DFT (r2SCAN) gives NiY2Ge3 (Fddd) a computed band gap E_g of 0.00 eV.

DFT (r2SCAN) gives Hf13Li5N16 (P2/m) an E_f of -1.74 eV atom⁻¹.

DFT (r2SCAN) gives the (31-1) face of Al2GaN3 (Cc) a surface energy of 2.24 J/m2.

DFT (r2SCAN) gives Pt2Ti2N (P-3m1) an average volume per atom of 13.2 A^3/atom.

DFT (r2SCAN) gives Tl2TiO3 (P21/m) an E_f of -2.08 eV atom⁻¹.

DFT (r2SCAN) predicts that PtCu8 (P-3m1) has a crystallographic density D_x of 10.85 g/cc, a ΔE vs. competing phases of 1 meV atom⁻¹, an atomization energy per atom of 4.17 eV atom⁻¹ and a density of states at the Fermi level of 0.26 per eV per atom.

DFT (r2SCAN) gives CsRb (Pmma) a computed band gap E_g of 0.00 eV.

DFT (r2SCAN) predicts that Al15WZr32C16 (P6_3/mmc) (remark: the magnetic order is undecided) has a max. atomic moment of 0.06 Bohr magnetons, a saturation magnetic polarisation J_s of 0.01 T and a magnitude of the spin polarization at the Fermi level of 2 %.

hybrid DFT (HSE06) gives Al2InZnAsSe4 (P1) a computed band gap E_g of 2.60 eV.

r2SCAN+rVV10 gives RbF (P6_3/mmc) a crystallographic density D_x of 4.00 g/cc, a ΔE vs. competing phases of 10 meV atom⁻¹ and an atomization energy per atom of 3.77 eV atom⁻¹. Measurements on RbF (Fm-3m) find a cohesive energy of 171.5 kcal/mol. Measurements on RbF (NaCl structure, Fm-3m) find a density of 3.844 g/cm³ (298 K, X-ray density, X-ray diffraction).

DFT (r2SCAN) gives SnGa14MnAs16 (I-42m) an E_f of -0.41 eV atom⁻¹.

hybrid DFT (HSE06) predicts that In2V3Cl8 (C2/m) has a computed E_g (direct) of 3.17 eV.

DFT (r2SCAN) gives Pd3RbGeSi (Ima2) a ⟨γ⟩_Wulff of 0.84 J/m2, a surface area fraction of the dominant form on the equilibrium crystal shape of 31 %, a particle flatness (Wulff model) of 1.02, a crystal elongation from the Wulff construction of 1.05, a sphericity (Wulff construction) of 0.95 and a formation energy ΔE_f for a 5 nm crystallite of -0.351 eV atom⁻¹.

DFT (r2SCAN) gives V(N)^{0} in Ti3B8O6N8 (P-1) a M_tot(with vacancy) − M_tot(pristine) of 1 Bohr magnetons.

r2SCAN+rVV10 gives Al3Th4 (I-43d) a net magnetic moment μ of 0.00 μB/atom.

r2SCAN+rVV10 predicts that SrPbBi2 (P4/mmm) has a compression modulus of 44 GPa.